First-principles data

amorphous InGaZnO4 (cooled at 3 K/ps), O atom (bonded to 2 In and 1 Zn; 2.77 Å from the defect) at an O vacancy (charge +2; the missing O was bonded to 2 In and 1 Ga; nearest metals In at 2.5 Å, In at 2.6 Å, Ga at 2.6 Å, Ga at 3.2 Å and Zn at 3.2 Å) / HSE06 on r²SCAN geometries (remark: such values missed their lab check; a learned potential made the glass) / ¹⁷O quadrupolar coupling constant C_Q: 5.33 MHz